Simulation summary

According to HSE, YRu2CP (Cmcm, #63) has a theoretical E_g of 0.00 eV.
According to HSE, the lithium neptunium sulfide LiNp5S8 (P1, #1) has a theoretical E_g of 1.70 eV.
According to r2SCAN+rVV10, the aluminum tin selenide AlSn4Se6 (P1, #1) has a theoretical E_g of 0.48 eV.
According to HSE, MnBO3 (C2/c, #15) has a theoretical E_g of 1.97 eV.
According to r²SCAN, the sodium aluminum selenide NaAlSe2 (I4/mcm, #140) has a theoretical E_g of 2.99 eV.
At the HSE level, the copper magnesium iron oxide CuMg30FeO32 (P4/mmm, #123) shows a theoretical E_g of 1.33 eV.
At the GW (G₀W₀@r2SCAN) level, ordered Mg0.5Zn0.5Se (P3m1, #156) shows a theoretical E_g of 3.33 eV.
At the HSE level, Li2PoBr6 (P-31m, #162) shows a theoretical E_g of 3.48 eV.
At the r²SCAN level, the titanium manganese gallium carbide Ti2Mn4Ga3C3 (C2/c, #15) shows a theoretical E_g of 0.00 eV.
According to HSE, the rubidium scandium sulfide RbScS2 (R-3m, #166) has a theoretical E_g of 2.80 eV.
According to GW (G₀W₀@r2SCAN), the lanthanum bismuth oxide LaBiO4 (C2/c, #15) has a theoretical E_g of 2.63 eV.
According to r²SCAN, hexagonal MnSb has a theoretical E_g of 0.00 eV.
According to r²SCAN, LaIr4Si2 (P42/mnm) has a theoretical E_g of 0.00 eV.
According to r²SCAN, the calcium tantalum selenide CaTa4Se8 (R-3m, #166) has a theoretical E_g of 0.00 eV.
At the HSE level, CsNa3PbO4 (P-1) shows a theoretical E_g of 3.03 eV.
According to HSE, La2CuTiS5 (Cmc21) has a theoretical E_g of 1.38 eV.